Relaxed structures from a DFT study of interstitial C at the perfect 60° dislocation in C (Fd-3m)

They can include metastable forms and reference structures, such as a clean host or a free molecule. Learned potentials proposed many of the starting structures, and made any amorphous part.

The defect in the dipole's cell (C577, charge -2), relaxed in r2SCAN:
577
Lattice="12.0139 -12.4428 -0.6618 14.2418 12.4428 0.4701 0 0 10.0687" pbc="T T T"
C 15.721 -0.24 -0.079
C 17.109 0.301 -0.066
C 12.981 -10.639 0.029
C 14.507 -10.135 0.046
C 10.181 -2.404 0.027
C 14.506 -2.34 0.017
C 11.558 -1.85 -0.013
C 15.939 -1.795 0.021
C 10.152 -10.09 0.065
C 10.253 -8.555 0.101
C 14.613 -8.585 0.078
C 16.129 -8.092 0.11
C 11.71 -8.045 0.084
C 11.745 -6.504 0.092
C 16.148 -6.512 0.116
C 8.883 -6.013 0.147
C 13.196 -5.983 0.082
C 8.872 -4.511 0.13
C 13.166 -4.43 0.064
C 17.612 -4.388 0.145
C 10.269 -3.95 0.079
C 14.607 -3.9 0.064
C 7.423 -2.124 0.139
C 7.448 -6.5 0.218
C 17.636 -5.986 0.158
C 19.114 -3.83 0.21
C 19.074 -2.254 0.204
C 7.207 -0.685 0.196
C 6.018 -4.05 0.322
C 4.585 -4.479 0.387
C 6.043 -2.593 0.357
C 20.829 -1.677 0.35
C 25.515 -0.256 0.441
C 3.332 -1.867 0.522
C 21.32 -0.1 0.462
C 22.763 0.33 0.483
C 3.572 -0.316 0.632
C 0.767 0.257 0.642
C 22.943 1.874 0.555
C 5.083 0.115 0.695
C 20.221 2.552 0.705
C 20.237 4.016 0.732
C 21.67 4.456 0.669
C 5.439 1.657 0.755
C 18.806 6.476 0.832
C 18.866 2.044 0.899
C 7.201 2.146 0.904
C 7.138 3.77 0.884
C 8.642 4.351 0.931
C 17.388 4.487 0.899
C 8.614 5.959 0.918
C 17.374 5.993 0.895
C 10.333 1.779 1.038
C 14.702 1.84 1.048
C 11.76 2.334 1.035
C 16.08 2.383 0.993
C 11.652 3.893 0.994
C 15.989 3.935 0.952
C 13.092 4.426 0.989
C 13.06 5.98 0.978
C 10.107 6.494 0.957
C 14.513 6.503 0.965
C 14.549 8.046 0.982
C 10.125 8.077 0.97
C 11.646 8.579 0.999
C 16.01 8.555 0.964
C 11.762 10.132 1.038
C 16.115 10.097 1.007
C 13.289 10.639 1.049
C 9.236 -0.342 1.142
C 10.588 0.221 1.125
C 14.918 0.276 1.146
C 19.149 0.567 1.052
C 13.721 -1.825 1.248
C 13.522 -0.264 1.165
C 10.817 -10.622 1.304
C 12.302 -10.113 1.301
C 12.411 -8.567 1.332
C 13.897 -8.057 1.337
C 13.928 -6.502 1.345
C 11 -4.453 1.339
C 15.37 -4.413 1.344
C 12.417 -3.918 1.314
C 12.315 -2.363 1.265
C 16.742 -2.298 1.331
C 9.449 -1.922 1.282
C 17.874 -0.144 1.291
C 9.561 -8.032 1.381
C 9.593 -6.515 1.391
C 18.391 -6.513 1.444
C 11.025 -5.992 1.357
C 15.403 -5.985 1.36
C 8.167 -4.053 1.416
C 16.836 -3.869 1.369
C 8.132 -2.586 1.357
C 18.224 -1.708 1.377
C 6.73 -6.009 1.517
C 6.737 -4.533 1.53
C 19.876 -4.344 1.492
C 21.411 -3.831 1.561
C 21.501 -2.258 1.602
C 23.108 -1.771 1.646
C 3.893 -3.946 1.685
C 3.962 -2.428 1.738
C 5.366 -2.015 1.701
C 23.379 -0.223 1.716
C 24.866 0.269 1.723
C 20.604 0.519 1.69
C 7.132 -0.625 1.896
C 5.664 -0.5 1.934
C 1.424 -0.272 1.891
C 2.945 0.226 1.914
C 20.875 2.002 1.894
C 22.293 2.42 1.852
C 22.364 3.933 1.894
C 3.176 1.767 1.964
C 4.77 2.236 2.011
C 4.849 3.81 2.043
C 19.523 4.505 2.038
C 18.105 4 2.14
C 6.38 4.305 2.112
C 19.525 5.983 2.053
C 8.037 1.679 2.224
C 18.162 2.502 2.177
C 9.418 3.849 2.217
C 13.839 3.912 2.249
C 10.885 4.402 2.237
C 15.257 4.446 2.216
C 10.851 5.974 2.226
C 15.231 5.987 2.209
C 7.866 6.485 2.156
C 12.327 6.497 2.237
C 16.664 6.505 2.175
C 16.697 8.025 2.196
C 8.342 0.147 2.3
C 12.537 1.818 2.316
C 16.825 1.896 2.262
C 9.518 2.281 2.255
C 13.942 2.355 2.292
C 12.36 8.053 2.252
C 13.849 8.568 2.254
C 13.964 10.114 2.294
C 15.454 10.625 2.292
C 11.351 -0.289 2.417
C 15.694 -0.229 2.446
C 12.741 0.255 2.398
C 17.069 0.338 2.433
C 12.979 -10.639 2.548
C 10.182 -2.405 2.549
C 14.498 -2.34 2.535
C 11.558 -1.851 2.508
C 15.926 -1.789 2.539
C 10.146 -10.1 2.584
C 14.504 -10.133 2.564
C 10.248 -8.559 2.619
C 14.612 -8.583 2.595
C 16.131 -8.089 2.627
C 11.707 -8.049 2.602
C 11.743 -6.506 2.61
C 16.149 -6.507 2.634
C 13.194 -5.985 2.6
C 13.163 -4.431 2.582
C 10.27 -3.953 2.602
C 14.603 -3.9 2.581
C 7.387 -2.045 2.569
C 7.449 -6.501 2.739
C 8.884 -6.016 2.673
C 17.641 -5.978 2.675
C 8.874 -4.518 2.658
C 17.614 -4.368 2.66
C 19.118 -3.789 2.71
C 19.05 -2.161 2.69
C 6.021 -4.029 2.835
C 20.825 -1.665 2.85
C 4.587 -4.468 2.903
C 6.041 -2.554 2.859
C 21.151 -0.126 2.932
C 3.34 -1.867 3.045
C 25.515 -0.257 2.965
C 22.694 0.311 2.972
C 22.927 1.861 3.071
C 3.598 -0.321 3.166
C 5.184 0.117 3.232
C 0.763 0.257 3.163
C 20.217 2.553 3.224
C 21.669 4.456 3.189
C 5.473 1.659 3.278
C 20.236 4.018 3.253
C 18.809 6.485 3.349
C 18.864 2.034 3.428
C 7.197 2.14 3.422
C 7.141 3.77 3.405
C 8.642 4.35 3.45
C 17.387 4.496 3.416
C 8.614 5.958 3.436
C 17.374 6.001 3.411
C 11.752 2.331 3.55
C 16.076 2.402 3.505
C 11.647 3.892 3.509
C 15.985 3.948 3.466
C 13.088 4.427 3.502
C 13.058 5.982 3.493
C 10.107 6.494 3.475
C 14.51 6.508 3.477
C 14.548 8.049 3.496
C 10.125 8.077 3.488
C 11.647 8.578 3.517
C 16.01 8.558 3.479
C 16.117 10.098 3.527
C 10.541 0.221 3.631
C 10.321 1.776 3.551
C 14.697 1.848 3.561
C 11.762 10.13 3.557
C 13.289 10.638 3.57
C 9.147 -0.363 3.651
C 13.516 -0.259 3.683
C 17.903 -0.127 3.73
C 14.903 0.284 3.662
C 19.104 0.632 3.74
C 10.809 -10.626 3.822
C 12.299 -10.115 3.819
C 12.417 -3.918 3.832
C 12.315 -2.362 3.783
C 16.736 -2.285 3.843
C 9.429 -1.907 3.791
C 13.717 -1.823 3.766
C 12.409 -8.568 3.85
C 13.897 -8.057 3.855
C 9.557 -8.039 3.9
C 9.592 -6.522 3.91
C 13.927 -6.501 3.862
C 11.024 -5.995 3.876
C 15.403 -5.983 3.878
C 11.001 -4.455 3.857
C 15.369 -4.41 3.861
C 8.148 -4.016 3.919
C 16.836 -3.858 3.885
C 8.096 -2.501 3.859
C 18.213 -1.68 3.87
C 18.392 -6.506 3.959
C 6.729 -6.003 4.031
C 6.733 -4.523 4.043
C 19.874 -4.319 4.002
C 21.407 -3.82 4.076
C 21.49 -2.243 4.117
C 3.9 -3.938 4.203
C 5.41 -2.006 4.226
C 23.087 -1.771 4.162
C 23.321 -0.229 4.222
C 24.845 0.27 4.236
C 20.506 0.5 4.183
C 3.983 -2.419 4.259
C 1.421 -0.271 4.404
C 2.936 0.226 4.423
C 20.857 1.988 4.404
C 22.278 2.408 4.368
C 22.357 3.927 4.411
C 5.761 -0.533 4.513
C 3.174 1.768 4.476
C 4.772 2.241 4.525
C 4.85 3.813 4.558
C 6.381 4.309 4.628
C 19.518 4.509 4.556
C 19.525 5.989 4.571
C 18.141 2.521 4.699
C 9.416 3.845 4.735
C 18.095 4.021 4.663
C 15.244 4.473 4.722
C 10.85 5.974 4.743
C 15.225 6.002 4.72
C 7.864 6.494 4.669
C 16.661 6.523 4.687
C 16.698 8.036 4.71
C 8.037 1.656 4.754
C 12.528 1.822 4.827
C 16.807 1.921 4.758
C 9.516 2.273 4.774
C 13.928 2.365 4.801
C 13.831 3.922 4.761
C 10.884 4.401 4.754
C 12.327 6.497 4.754
C 12.359 8.053 4.77
C 13.848 8.567 4.772
C 13.962 10.113 4.812
C 15.451 10.624 4.809
C 11.347 -0.289 4.928
C 8.395 0.105 4.889
C 12.735 0.26 4.907
C 17.058 0.335 4.881
C 11.557 -1.849 5.023
C 15.682 -0.221 4.954
C 12.979 -10.64 5.065
C 10.139 -10.102 5.101
C 14.507 -10.135 5.081
C 10.244 -8.562 5.137
C 14.613 -8.583 5.113
C 16.132 -8.089 5.145
C 11.706 -8.05 5.119
C 11.742 -6.506 5.127
C 13.194 -5.984 5.118
C 13.163 -4.429 5.1
C 10.268 -3.951 5.115
C 14.603 -3.897 5.099
C 10.18 -2.404 5.062
C 14.496 -2.336 5.052
C 15.919 -1.783 5.053
C 16.15 -6.505 5.151
C 8.881 -6.014 5.182
C 17.641 -5.975 5.192
C 8.871 -4.511 5.165
C 17.612 -4.363 5.175
C 19.112 -3.781 5.225
C 19.035 -2.151 5.2
C 7.424 -2.123 5.174
C 7.208 -0.683 5.23
C 7.446 -6.5 5.253
C 4.586 -4.471 5.422
C 6.019 -4.045 5.357
C 6.044 -2.59 5.392
C 20.803 -1.661 5.375
C 25.503 -0.257 5.478
C 21.094 -0.123 5.452
C 22.657 0.312 5.49
C 3.333 -1.867 5.556
C 22.914 1.858 5.588
C 3.574 -0.315 5.667
C 5.084 0.116 5.73
C 0.763 0.257 5.678
C 20.204 2.539 5.742
C 21.664 4.452 5.705
C 5.44 1.657 5.79
C 20.229 4.014 5.768
C 7.202 2.146 5.939
C 7.139 3.771 5.919
C 17.368 4.541 5.918
C 17.365 6.024 5.921
C 18.805 6.489 5.866
C 18.833 2.07 5.972
C 16.03 2.471 5.977
C 11.649 3.895 6.028
C 15.963 3.988 5.96
C 8.642 4.352 5.965
C 13.088 4.431 6.021
C 8.613 5.962 5.951
C 13.058 5.983 6.012
C 10.105 6.497 5.991
C 14.51 6.508 5.997
C 14.548 8.048 6.016
C 10.123 8.082 6.004
C 11.644 8.58 6.034
C 16.009 8.558 5.997
C 16.115 10.097 6.042
C 17.816 -0.127 6.13
C 10.332 1.78 6.072
C 14.678 1.869 6.065
C 11.756 2.336 6.068
C 11.754 10.132 6.074
C 13.283 10.638 6.086
C 9.236 -0.342 6.178
C 13.517 -0.253 6.203
C 10.588 0.223 6.161
C 14.903 0.3 6.177
C 10.807 -10.625 6.337
C 12.299 -10.114 6.335
C 12.418 -3.915 6.35
C 12.317 -2.358 6.302
C 9.449 -1.921 6.317
C 13.724 -1.815 6.285
C 12.409 -8.568 6.366
C 13.897 -8.057 6.371
C 9.554 -8.038 6.416
C 9.589 -6.519 6.426
C 13.928 -6.5 6.379
C 11.023 -5.993 6.392
C 15.404 -5.982 6.395
C 11 -4.453 6.374
C 15.371 -4.407 6.378
C 16.834 -3.858 6.403
C 8.132 -2.586 6.392
C 16.732 -2.283 6.357
C 18.175 -1.674 6.373
C 18.392 -6.508 6.475
C 19.875 -4.323 6.517
C 8.167 -4.053 6.451
C 6.729 -6.005 6.551
C 6.738 -4.53 6.565
C 21.405 -3.82 6.594
C 21.484 -2.241 6.639
C 19.013 0.629 6.584
C 3.892 -3.942 6.721
C 5.366 -2.014 6.736
C 23.083 -1.77 6.679
C 23.314 -0.227 6.736
C 24.84 0.271 6.748
C 20.524 0.491 6.734
C 3.962 -2.426 6.773
C 7.133 -0.625 6.931
C 1.423 -0.272 6.925
C 2.945 0.226 6.947
C 20.854 1.979 6.921
C 22.275 2.406 6.886
C 22.352 3.924 6.927
C 5.665 -0.499 6.969
C 3.176 1.767 6.998
C 4.771 2.237 7.045
C 4.85 3.812 7.077
C 6.381 4.307 7.145
C 19.516 4.518 7.069
C 19.528 5.993 7.088
C 17.011 0.557 7.243
C 16.745 2.034 7.181
C 18.089 2.654 7.163
C 18.079 4.088 7.155
C 15.247 4.463 7.249
C 15.226 5.996 7.246
C 7.864 6.492 7.183
C 16.659 6.519 7.212
C 16.694 8.032 7.232
C 8.342 0.148 7.335
C 8.037 1.679 7.26
C 9.518 2.282 7.29
C 13.934 2.367 7.324
C 9.419 3.849 7.252
C 13.833 3.921 7.285
C 10.885 4.404 7.272
C 10.851 5.976 7.26
C 12.327 6.498 7.272
C 12.358 8.054 7.288
C 13.848 8.567 7.29
C 13.961 10.113 7.329
C 15.454 10.624 7.327
C 12.742 0.261 7.435
C 12.534 1.822 7.351
C 11.559 -1.85 7.545
C 11.352 -0.287 7.455
C 15.723 -0.171 7.491
C 12.978 -10.639 7.58
C 10.144 -10.097 7.617
C 14.504 -10.133 7.596
C 14.612 -8.583 7.629
C 11.708 -8.047 7.635
C 11.744 -6.503 7.643
C 13.198 -5.981 7.634
C 13.168 -4.423 7.616
C 10.269 -3.954 7.637
C 14.613 -3.889 7.616
C 10.183 -2.405 7.584
C 14.515 -2.316 7.574
C 7.387 -2.045 7.604
C 15.961 -1.754 7.58
C 10.248 -8.558 7.652
C 16.131 -8.089 7.661
C 16.15 -6.507 7.667
C 8.879 -6.023 7.707
C 17.641 -5.978 7.708
C 8.872 -4.521 7.692
C 17.614 -4.371 7.691
C 19.116 -3.793 7.738
C 19.053 -2.187 7.734
C 7.439 -6.511 7.772
C 4.587 -4.466 7.939
C 6.021 -4.029 7.87
C 6.042 -2.554 7.894
C 20.81 -1.662 7.908
C 25.507 -0.256 7.989
C 21.119 -0.125 7.999
C 22.677 0.321 8.013
C 18.332 0.664 7.958
C 3.34 -1.868 8.08
C 22.922 1.865 8.106
C 3.598 -0.322 8.2
C 0.76 0.257 8.191
C 20.163 2.477 8.242
C 21.654 4.436 8.221
C 5.184 0.117 8.267
C 5.473 1.659 8.312
C 20.209 3.982 8.28
C 18.719 2.055 8.375
C 7.141 3.771 8.439
C 18.808 6.488 8.385
C 7.197 2.14 8.456
C 16.065 2.414 8.527
C 11.649 3.892 8.547
C 15.981 3.957 8.505
C 8.642 4.351 8.482
C 13.09 4.427 8.541
C 17.378 4.519 8.454
C 8.613 5.961 8.468
C 13.059 5.981 8.531
C 17.369 6.014 8.453
C 10.105 6.496 8.508
C 14.511 6.505 8.518
C 14.549 8.047 8.535
C 10.122 8.08 8.522
C 16.01 8.557 8.517
C 10.323 1.776 8.588
C 14.697 1.856 8.599
C 11.755 2.332 8.587
C 11.644 8.58 8.551
C 11.755 10.133 8.59
C 16.117 10.097 8.563
C 13.284 10.639 8.601
C 9.147 -0.363 8.686
C 13.531 -0.255 8.719
C 10.542 0.221 8.667
C 14.925 0.296 8.702
C 12.321 -2.359 8.817
C 9.429 -1.908 8.825
C 13.728 -1.817 8.801
C 10.815 -10.621 8.853
C 12.302 -10.113 8.851
C 12.411 -8.566 8.883
C 13.897 -8.057 8.888
C 9.56 -8.035 8.932
C 9.594 -6.521 8.943
C 13.929 -6.501 8.896
C 11.026 -5.992 8.909
C 15.404 -5.985 8.911
C 11.003 -4.453 8.891
C 15.373 -4.411 8.894
C 12.42 -3.915 8.866
C 16.84 -3.868 8.919
C 8.095 -2.503 8.893
C 16.762 -2.292 8.884
C 18.39 -6.511 8.993
C 19.874 -4.336 9.04
C 8.147 -4.018 8.953
C 18.271 -1.778 8.958
C 6.727 -6.008 9.064
C 6.732 -4.526 9.076
C 21.407 -3.825 9.113
C 18.256 -0.249 9.084
C 3.9 -3.94 9.239
C 21.497 -2.248 9.162
C 23.093 -1.768 9.197
C 3.983 -2.42 9.294
C 5.41 -2.007 9.261
C 23.352 -0.221 9.253
C 24.857 0.273 9.261
C 20.668 0.474 9.336
C 1.42 -0.271 9.435
C 20.859 1.985 9.441
C 22.282 2.42 9.399
C 22.36 3.929 9.443
C 5.76 -0.533 9.548
C 2.935 0.225 9.456
C 3.174 1.768 9.509
C 4.771 2.24 9.558
C 4.849 3.812 9.592
C 19.517 4.495 9.586
C 19.524 5.98 9.602
C 18.14 2.493 9.716
C 18.098 4 9.685
C 6.38 4.308 9.662
C 7.864 6.49 9.701
C 16.664 6.513 9.732
C 19.4 0.092 9.804
C 8.037 1.656 9.788
C 16.824 1.879 9.806
C 9.517 2.273 9.808
C 13.942 2.359 9.846
C 9.417 3.845 9.769
C 13.838 3.915 9.804
C 10.885 4.4 9.789
C 15.255 4.451 9.773
C 10.85 5.973 9.778
C 15.23 5.99 9.765
C 12.327 6.496 9.79
C 16.699 8.031 9.751
C 12.359 8.053 9.804
C 13.848 8.566 9.806
C 13.962 10.114 9.844
C 15.451 10.624 9.842
C 8.395 0.104 9.923
C 12.743 0.257 9.942
C 12.538 1.819 9.867
C 11.351 -0.289 9.962
